Calculated properties

When B on Al's site next to C on N's site in wurtzite AlN (P63mc) (charge +2, spin 1/2, about Cs symmetry, nucleus: B with 2 N at 1.50 to 1.51 Å and 1 C at 1.54 Å, part of the defect, 1.54 Å from the atom with the most spin) is calculated with r2SCAN on HSE06 geometries, the e²qQ/h for ¹¹B is 4.46 MHz and the Voronoi atomic spin population ρ is -0.008 electrons.

When the C(N)–C(N) center in h-boron nitride (P6₃/mmc, no. 194) (at the measured lattice, charge +1, spin 1/2, about C2v symmetry, nucleus: B with 3 N at 1.44 Å, 3.9 Å from the atom with the most spin) is calculated with r2SCAN on HSE06 geometries, the e²qQ/h for ¹¹B is 3.81 MHz and the Voronoi atomic spin population ρ is -0.002 electrons.

We ran HSE06 on B on Mg's site next to B on Mg's site in MgO (Fm-3m) (charge +1, spin 1/2, about C2 symmetry, nucleus: B with 3 O at 1.43 to 1.49 Å, 1 B at 1.82 Å and 3 Mg at 2.43 to 2.44 Å, part of the defect and with the most spin, mean of 2 alike) (remark: this charge is never the stable one) and found that its e²qQ/h for ¹¹B is -0.60 MHz, its quadrupolar asymmetry parameter ηQ is 0.27, its Voronoi atomic spin population ρ is 0.297 electrons, its integrated s spin density inside the atomic PAW sphere is 0.042 electrons and its p-orbital spin population in the atom's PAW sphere is 0.177 electrons.

We ran r2SCAN on HSE06 geometries on the Liᵢ–B(Si) center in quartz (silica) (P3₂21, no. 154) (charge +1, spin 1/2, about C1 symmetry, nucleus: B with 3 O at 1.35 to 1.41 Å, part of the defect, 2.49 Å from the atom with the most spin) and found that its e²qQ/h for ¹¹B is 3.53 MHz and its Voronoi atomic spin population ρ is -0.002 electrons.

When the Mg(Si)–B(C) center in 4H-silicon carbide (P6₃mc, no. 186) (4H polytype, charge -2, spin 1/2, on the quasi-cubic site of C and the quasi-cubic site of Si, about C3v symmetry, nucleus: B with 3 Si at 1.89 to 1.90 Å and 1 Mg at 2.21 Å, part of the defect and with the most spin) is calculated with r2SCAN on HSE06 geometries, the e²qQ/h for ¹¹B is 2.29 MHz and the Voronoi atomic spin population ρ is 0.532 electrons.